Calculated properties

According to HISS, interstitial H near the interface of HfO₂/SiO₂ on Si(001) (2.0 Å into the amorphous HfO2 from interface 3, the second interface of SiO2 with HfO2, bonded to 1 O at charge +1, bonded to 2 Hf at charge -1, Fermi level at the VBM of Si, against H2 molecules) (remark: one site in one model; not checked against measurements) has a defect formation energy in charge state +1 of -0.21 eV.
At the RPBE//rev-vdW-DF2 level, N adatom on Al/Ni-terminated NiAl(110) with 7.5 Al(CH₃) per nm² preadsorbed (surface cell area 0.94 nm²) (remark: the same calculation in rev-vdW-DF2 missed its lab check on clean surfaces) shows a formation energy ΔE_f with respect to gaseous NH₃ and H₂ of 1.70 eV and a shift in adsorption energy vs. the clean surface (positive if weaker) of 0.76 eV.
According to HSE06 hybrid DFT, an O vacancy holding one H in amorphous Ga-Sn-Zn oxide (Ga:Sn:Zn = 1:2:4) (mean over sites, Fermi level at the conduction band minimum, against ½O2 and ½H2) (remark: a learned potential made the glass; not checked against measurements) has a formation energy in charge state +1 of 3.19 eV.
According to optB88-vdW//rev-vdW-DF2, TaH(NH2)Cp2 adsorbed on N-terminated ε-TaN(10-11) (remark: the same calculation in rev-vdW-DF2 missed its lab check; an adsorbate's ring lies on the surface, and has nearly left its metal) has a formation energy taking Ta(s), CH₄(g), NH₃(g) and H₂(g) as the reference states of 6.57 eV.
At the HSE06 hybrid DFT level, a-InGaZnO₄ with interstitial Cl (site where it relaxes to chloride at q = -1, with Cl–Zn bonds of 2.42 and 2.45 Å, Fermi level at the CBM, referenced to ½Cl₂) (remark: a learned potential made the glass; not checked against measurements; one site in one model; includes a lasting rearrangement of the glass) shows a formation energy in charge state -1 of -0.87 eV.
At the rev-vdW-DF2 level, CH3CHI adsorbed on Ru(0001) precovered with 5.9 Cl per nm² (1.02 nm² cell) (remark: this method missed its lab check on clean surfaces) shows a formation energy relative to CH₄(g), HI(g) and H₂(g) of 0.82 eV and a shift in adsorption energy vs. the clean surface (positive if weaker) of -1.07 eV.
At the RPBE//rev-vdW-DF2 level, CH₃CCHNCH₃ on Al/Cu-terminated θ-CuAl₂(101) (remark: the same calculation in rev-vdW-DF2 missed its lab check; the surface itself rearranges) shows a formation energy relative to CH₄(g), NH₃(g) and H₂(g) of 5.04 eV.
According to RPBE//rev-vdW-DF2, CH2CCH adsorbed on Al/Rh-terminated RhAl(110) precovered with 5.9 Al(CH3) per nm² (1.01 nm² cell) (remark: the same calculation in rev-vdW-DF2 missed its lab check on clean surfaces; an adsorbed state may be short-lived) has a formation energy ΔE_f with respect to gaseous CH₄ and H₂ of 6.56 eV and a shift in adsorption energy vs. the clean surface (positive if weaker) of 2.25 eV.
At the r2SCAN+rVV10//rev-vdW-DF2 level, CH₂CHCH on δ-Ni₂Si(100) in the b < a < c setting, Ni-terminated, precovered with SiCl (8.6 nm⁻²) (surface cell area 1.05 nm²) (remark: the same calculation in rev-vdW-DF2 missed its lab check on clean surfaces; the surface itself rearranges; the layer rearranges into a higher form than its reference, and a lower one may exist; the layer has a lower arrangement that the search missed) shows a formation energy ΔE_f with respect to gaseous CH₄ and H₂ of 6.64 eV and a shift in adsorption energy vs. the clean surface (positive if weaker) of 3.59 eV.
At the r2SCAN meta-GGA level, interstitial-type O defect near the boundary of non-crystalline HfO₂ on non-crystalline SiO₂ (depth of 3.4 Å in amorphous HfO₂ from interface 2, 2 O neighbor(s) in charge state +2, 4 Hf neighbor(s) in charge state -2, E_F = E_VBM of a-HfO₂, referenced to molecular O₂) (remark: one site in one model; its depth differs with its charge; not checked against measurements) shows a defect formation energy in charge state +1 of 1.35 eV.
According to r2SCAN meta-GGA, As replacing Ga near the interface between an Al₂O₃ overlayer and In₀.₅Ga₀.₅As(110) (5.0 Å into the In0.5Ga0.5As from interface 2, the lower (110) face of In0.5Ga0.5As against Al2O3, at a site bonded to 4 As, Fermi level at the VBM of In0.5Ga0.5As, against grey As and α-Ga) (remark: one site in one model; not checked against measurements) has a defect formation energy in charge state +2 of 2.10 eV, a defect formation energy in charge state +1 of 1.95 eV and a defect formation energy in charge state 0 of 2.13 eV.
According to HSE06 hybrid DFT, interstitial-type C defect near the boundary of non-crystalline Al₂O₃ on non-crystalline InGaZn₄O₇ (1.8 Å into the amorphous InGaZn4O7 from interface 1, bonded to 3 O at charge +4, bonded to 1 O + 2 Zn at charge 0, Fermi level at the VBM of amorphous InGaZn4O7, against graphite) (remark: one site in one model; not converged with the cell's size; its depth differs with its charge; not checked against measurements) has a defect formation energy in charge state +4 of -6.93 eV, a defect formation energy in charge state +3 of -3.69 eV and a defect formation energy in charge state +2 of -2.01 eV.
At the optB88-vdW//rev-vdW-DF2 level, CF₂C(O)CC(CF)O adsorbed on Al/Cu-terminated η2-CuAl(001) (axes b < c < a) (remark: the same calculation in rev-vdW-DF2 missed its lab check; some starts fell apart, so it may be short-lived) shows a reaction energy of formation from gaseous H₂O, CH₄, HF and H₂ of 8.11 eV.
At the HISS level, oxygen vacancy (V_O) close to the interface between amorphous La₂O₃ and amorphous HfO₂ (4.5 Å inside amorphous La₂O₃ from interface 2, site with 4 bonds to La, E_F set at E_V of amorphous La₂O₃, exchange with O₂ molecules) (remark: one site in one model; not checked against measurements) shows a defect formation energy in charge state +1 of 2.26 eV and a defect formation energy in charge state 0 of 6.78 eV.
According to rev-vdW-DF2, H adatom on Rh(211) precovered with 7.5 C atoms per nm² (surface cell area 1.07 nm²) (remark: this method missed its lab check on clean surfaces; the surface itself rearranges; the search may have missed a lower arrangement of the layer; may include a further rebuilding of the surface) has a formation energy E_f with respect to gaseous H₂ of -0.60 eV and a shift in adsorption energy vs. the clean surface (positive if weaker) of -0.03 eV.
According to r2SCAN+rVV10//rev-vdW-DF2, SiHI2 adsorbed on Si-terminated PtSi(011) (axes b < a < c) precovered with 15.8 Si per nm² (1.58 nm² cell) (remark: the same calculation in rev-vdW-DF2 missed its lab check on clean surfaces; the surface itself rearranges; the search may have missed a lower arrangement of the layer) has a formation energy relative to HI(g), SiH₄(g) and H₂(g) of -2.62 eV and a shift in adsorption energy vs. the clean surface (positive if weaker) of 0.24 eV.
At the rev-vdW-DF2 level, PFO adsorbed on the Co (0001) facet (remark: this method missed its lab check) shows a reaction energy of formation from gaseous H₂O, PH₃, HF and H₂ of -1.97 eV.
At the HSE06 (relaxed in HSE06) level, Cl_i in a-In-Ga-O (In:Ga = 1:1) (site where it relaxes to chloride at q = -1, with Cl–In bonds of 2.46 and 2.66 Å, Fermi level at the CBM, referenced to ½Cl₂) (remark: a learned potential made the glass; not checked against measurements; one site in one model) shows a formation energy in charge state -1 of 0.01 eV.
At the HSE06 hybrid DFT level, interstitial H in the Si₃N₄/Si(111) interface region (interface 2, 3.1 Å deep in a-Si₃N₄, charge +1 with 2 Si neighbours, charge -1 with 1 Si neighbours, Fermi energy at the silicon valence-band top, H₂-molecule reservoir) (remark: one site in one model; its depth differs with its charge; not checked against measurements) shows a defect formation energy in charge state -1 of 0.26 eV.
According to r2SCAN+rVV10//rev-vdW-DF2, atomic Al adsorbed on Al-terminated Al3Ta(110) precovered with 17.2 Al per nm² (surface cell area 1.4 nm²) (remark: the same calculation in rev-vdW-DF2 missed its lab check on clean surfaces) has an E_form relative to bulk Al of 0.55 eV and a shift in adsorption energy vs. the clean surface (positive if weaker) of 0.21 eV.
According to optB88-vdW//rev-vdW-DF2, CH3N(CH)CH3 adsorbed on Al/Ru-terminated RuAl(110) (remark: the same calculation in rev-vdW-DF2 missed its lab check) has a formation energy relative to CH₄(g), NH₃(g) and H₂(g) of 2.23 eV.
At the HISS level, an H interstitial near where pseudomorphic Al₀.₂₅Ga₀.₇₅As meets the (001) face of GaAs (5.6 Å into the Al0.25Ga0.75As from interface 1, bonded to 1 As + 1 Ga at charge +1, bonded to 1 Al at charge -1, Fermi level at the VBM of GaAs, against H2 molecules) (remark: one site in one model; its depth differs with its charge; not checked against measurements) shows a defect formation energy in charge state -1 of 2.42 eV.
According to r2SCAN meta-GGA, interstitial O near the SiO₂/GaN interfaces on both polar faces (0.2 Å into the GaN from interface 1, the Ga face, (0001), of GaN against SiO2, bonded to 4 Ga at charge +2, bonded to 3 Ga at charge -2, Fermi level at the VBM of GaN, against O2 molecules) (remark: one site in one model; not checked against measurements) has a defect formation energy in charge state 0 of 0.09 eV.
According to HISS, an interstitial O atom close to the interface of HfO₂/SiO₂ with Si₀.₅Ge₀.₅(001) pseudomorphically strained to Si (0.8 Å into the amorphous SiO2 from interface 1, the upper (001) face of Si0.5Ge0.5 against SiO2, bonded to 2 Si at charge 0, bonded to 2 Si at charge -2, Fermi level at the VBM of Si0.5Ge0.5, against O2 molecules) (remark: one site in one model; includes a wider rearrangement of the stack; its rebonding leaves an atom further out short of a bond; not converged with the cell's size; its depth differs with its charge; not checked against measurements) has a defect formation energy in charge state -2 of -0.39 eV.
According to rev-vdW-DF2, SiH₃ adsorbed on silicon-terminated IrSi(011) (lattice axes b < a < c) with a precoverage of 5.7 F per nm² (surface cell area 1.57 nm²) (remark: this method missed its lab check on clean surfaces; the surface itself rearranges; the layer rearranges into a lower form than its reference; an adsorbed state may be short-lived) has a formation energy ΔE_f with respect to gaseous SiH₄ and H₂ of -1.56 eV.
At the r2SCAN meta-GGA level, interstitial H near the interface of Al2O3 on Al0.25Ga0.75N(0001) (0.9 Å into the Al0.25Ga0.75N from interface 2, the N face, (000-1), of Al0.25Ga0.75N against Al2O3, bonded to 1 N at charge +1, bonded to 2 Al at charge -1, Fermi level at the VBM of Al0.25Ga0.75N, against H2 molecules) (remark: one site in one model; its depth differs with its charge; not checked against measurements) shows a defect formation energy in charge state -1 of 3.80 eV.
According to HSE06 hybrid DFT, O_i in a-In-Ga-O (In:Ga = 3:1) (at a site where it rests at charge 0 as a peroxide ion, with O bonded to In at 2.18 Å, In at 2.20 Å, In at 2.37 Å, and O bonded to Ga at 2.14 Å, In at 2.19 Å, Fermi level at the conduction band minimum, against ½O2) (remark: a learned potential made the glass; not checked against measurements, and a related check on crystals missed; one site in one model) has a formation energy in charge state -2 of 0.02 eV.
According to HISS, one C atom replacing Si in the vicinity of the Al₂O₃/4H-SiC(0001) interface (4.2 Å into the 4H-SiC from interface 1, the Si face, (0001), of 4H-SiC against Al2O3, at a site bonded to 4 C, Fermi level at the VBM of 4H-SiC, against graphite and Si) (remark: one site in one model; not checked against measurements) has a defect formation energy in charge state 0 of 4.18 eV.
At the HISS level, interstitial H near the interface of SiO2 on relaxed Si0.25Ge0.75(001) (0.4 Å into the Si0.25Ge0.75 from interface 1, bonded to 2 Si at charge +1, bonded to 1 Si at charge -1, Fermi level at the VBM of Si0.25Ge0.75, against H2 molecules) (remark: one site in one model; its rebonding leaves an atom further out short of a bond; not checked against measurements) shows a defect formation energy in charge state -1 of 1.99 eV.
At the HISS level, interstitial-type O defect near the boundary of non-crystalline ZrO₂ on non-crystalline Al₂O₃ (located 5.5 Å inside the amorphous Al₂O₃ layer from interface 1, coordinated by 2 Al + 1 O at charge 0 and by 4 Al at charge -2, Fermi level set to the amorphous ZrO₂ VBM, chemical potential from the O₂ molecule) (remark: one site in one model; includes a wider rearrangement of the stack; not checked against measurements) shows a defect formation energy in charge state -1 of 3.74 eV and a defect formation energy in charge state -2 of 6.00 eV.
According to HSE06 hybrid DFT, oxygen vacancy (V_O) close to the interface between amorphous HfO₂ and amorphous In₂O₃ (1.0 Å deep in a-HfO₂ from interface 1, bonded to 3 Hf and 1 In, for E_F at the valence band edge of a-In₂O₃ and O₂ molecules as the reservoir) (remark: one site in one model; not converged with the cell's size; a lower structure may be missing; not checked against measurements) has a defect formation energy in charge state +2 of -1.11 eV.
According to r2SCAN meta-GGA, a Ge vacancy near the interface of SiO2 on Si0.5Ge0.5(001) strained to Si (6.4 Å into the Si0.5Ge0.5 from interface 1, at a site bonded to 2 Ge + 2 Si, Fermi level at the VBM of Si0.5Ge0.5, against Ge) (remark: one site in one model; not checked against measurements) has a defect formation energy in charge state -3 of 4.31 eV.